Simulation summary

With PBE0-D3(BJ)//ωB97X-D3(BJ), we obtain for the dissociative (e,2e) reaction of gas-phase TiH2Cl2 leading to atomic Cl and rearranged TiH2Cl⁺ (remark: not checked against measurements) a 0 K thermochemical limit for the reaction of 11.68 eV. Calculations on gas-phase SO2F⁺ production via e⁻ + FSO3H → SO2F⁺ + OH + 2e⁻ (parent molecule: fluorosulfonic acid) with B2GP-PLYP-D3(BJ)//ωB97X-D3(BJ) (remark: not checked against measurements) yield a 0 K thermochemical limit for the reaction of 14.42 eV. Calculations on the gas-phase dissociative electron attachment e⁻ + GaMeF2 → GaMeF + F⁻ with ωB97M-V//ωB97X-D3(BJ) (remark: not checked against measurements) yield a 0 K thermochemical limit for the reaction of 2.12 eV. Calculations on the gas-phase dissociative ionization e⁻ + TiEtCl3 → TiEtCl2⁺ + Cl + 2 e⁻ with r²SCAN-D4//ωB97X-D3(BJ) (remark: not checked against measurements) yield a 0 K thermochemical limit for the reaction of 11.85 eV.